TiNi3Zn2 (P4/mmm)
functional: WC
density of states within about 0.2 eV of the Fermi level: 0.687 states/eV per atom

KVS2O8 (C2/m)
functional: r2SCAN meta-GGA
lattice constant a: 8.214 Å
lattice constant b: 5.162 Å
lattice constant c: 7.838 Å

ordered K0.5Li0.5NbO3 (R3)
functional: SevenNet-0 (machine-learned potential)
shear modulus (Hill average): 20.76 GPa
Young's modulus (Hill average): 53.60 GPa
highest zone-centre vibration of the computed cell: 745.8 cm⁻¹
Poisson's ratio (Hill average): 0.291
longitudinal speed of sound in a polycrystal: 4.513 km/s
transverse speed of sound in a polycrystal: 2.449 km/s

SnCo3Ge2 (tin cobalt germanide) (P6/mmm), Zn_Sn center, 1 in 6
functional: optPBE-vdW
density of states within about 0.4 eV of the Fermi level: 0.722 states/eV per atom

AuAg2In intermetallic (I4/mmm)
functional: r2SCAN meta-GGA
lattice constant a: 4.110 Å
lattice constant c: 8.683 Å

Pd3TeSe3 (Cm)
functional: r2SCAN meta-GGA
energy of formation: -0.32 eV/atom

CdCo2F6 (cadmium cobalt fluoride) (P-31m)
functional: r2SCAN+rVV10
net moment: 0.67 μB/atom

MgHf4N5 (magnesium hafnium nitride) (I4/m)
functional: HSE12s
calculated band gap: 0.00 eV